Computed values

| formula | symmetry | case | functional | result |
|---|---|---|---|---|
| YMn3Au2 | P6/mmm | - | r2SCAN | calculated density 9.49 g/cm³; energy relative to competing phases 91 meV per atom; atomisation energy per atom 3.84 eV/atom; DOS at the Fermi level 0.47 per eV per atom |
| Sr<sub>2</sub>CoPd<sub>2</sub>Si | C2/m | double counting: fixed, bands: pbesol, kelvin: 600 | PBEsol+DMFT at 600 K with a fixed double counting, paramagnetic | paramagnetic DMFT band gap 0.0 eV; ratio of the DMFT effective mass to the band mass 2.59; Sommerfeld constant per formula unit calculated within DMFT 48.1 mJ/(mol K²); largest screened local moment along one axis from paramagnetic DMFT 0.89 μ_B; maximum instantaneous local moment along a single axis (DMFT) 1.48 μ_B |
| HgReCl6 | C2 | - | HSE06 | computed minimum direct band gap 2.58 eV |
| La4Co5Ru | C2 | double counting: fixed, bands: r2scan, kelvin: 600 | r²SCAN+DMFT at 600 K with a fixed double counting, paramagnetic | paramagnetic DMFT band gap 0.0 eV; largest screened local moment along one axis from paramagnetic DMFT 0.55 μ_B; maximum instantaneous local moment along a single axis (DMFT) 1.53 μ_B |